[r2SCAN+rVV10 shifted to the HSE06 gap] Ba2CaSe3 (P-3m1): long-wavelength index of refraction = 2.22, high-frequency dielectric constant ε∞ = 4.93, refractive index at 589 nm = 2.35, static electronic birefringence = 0.011, birefringence Δn at 589 nm = 0.017, Abbe number (νd) = 12
[r2SCAN+rVV10 shifted to the HSE06 gap] AsHO2 (Pna21, no. 33): long-wavelength index of refraction = 1.82, high-frequency dielectric constant ε∞ = 3.32, refractive index at 589 nm = 1.86, static electronic birefringence = 0.129, birefringence Δn at 589 nm = 0.141, Abbe number (νd) = 34
[r2SCAN+U shifted to the HSE06 gap] HfO4V (C2/m, no. 12): long-wavelength index of refraction = 2.05, high-frequency dielectric constant ε∞ = 4.18, refractive index at 589 nm = 2.10, static electronic birefringence = 0.164, birefringence Δn at 589 nm = 0.181, Abbe number (νd) = 22
[r2SCAN shifted to the HSE06 gap] Ce3GaMnS7 (P63, no. 173): long-wavelength index of refraction = 2.38, high-frequency dielectric constant ε∞ = 5.69, refractive index at 589 nm = 2.48, static electronic birefringence = 0.009, birefringence Δn at 589 nm = 0.011, Abbe number (νd) = 18
[r2SCAN+rVV10 shifted to the HSE06 gap] C18H12O6Si (P-1, no. 2): long-wavelength index of refraction = 1.80, high-frequency dielectric constant ε∞ = 3.25, refractive index at 589 nm = 1.87, static electronic birefringence = 0.281, birefringence Δn at 589 nm = 0.321, Abbe number (νd) = 17
[r2SCAN+rVV10 shifted to the HSE06 gap] HgTe2Zn (Pmn21, no. 31): long-wavelength index of refraction = 3.08, high-frequency dielectric constant ε∞ = 9.51, refractive index at 589 nm = 3.58, static electronic birefringence = 0.049, birefringence Δn at 589 nm = 0.123, photon energy at which the direct absorption coefficient reaches 1 μm⁻¹ = 1.06 eV
[r2SCAN+rVV10 shifted to the HSE06 gap] lorandite (AsS2Tl): long-wavelength index of refraction = 2.81, high-frequency dielectric constant ε∞ = 7.91, refractive index at 589 nm = 3.19, static electronic birefringence = 0.208, birefringence Δn at 589 nm = 0.279, photon energy at which the direct absorption coefficient reaches 1 μm⁻¹ = 2.39 eV
[r2SCAN shifted to the HSE06 gap + SOC] Bi2ZnTiO6 (I4mm): long-wavelength index of refraction = 2.39, high-frequency dielectric constant ε∞ = 5.69, refractive index at 589 nm = 2.50, static electronic birefringence = 0.158, birefringence Δn at 589 nm = 0.204, photon energy at which the direct absorption coefficient reaches 1 μm⁻¹ = 3.56 eV